First-principles data

formula	space group	system	functional	result	measured
K3Ag2AuCl6	#12	-	PBEsol	frequency of the lowest Γ-point optical mode (negative values denote imaginary frequencies) 20.48 cm⁻¹	-
CdPbS2	#123	-	optB88-vdW	frequency of the lowest Γ-point optical mode (negative values denote imaginary frequencies) 16.33 cm⁻¹	-
In3Al2P2Sb3	R3m	-	r2SCAN	frequency of the lowest Γ-point optical mode (negative values denote imaginary frequencies) 28.02 cm⁻¹	-
brookite TiO2	-	under uniaxial strain of +0.8% in the [001] direction	PBEsol	frequency of the lowest Γ-point optical mode (negative values denote imaginary frequencies) 118.9 cm⁻¹; mean electronic dielectric constant ε∞ 7.051; long-wavelength index of refraction (isotropic average) 2.655	unstrained TiO2 (brookite, Pbca): refractive index 2.58 (single crystal, at 589 nm, natural mineral); unstrained TiO2 (rutile, P42/mnm): electronic permittivity 7 (single crystal, direction not clearly stated)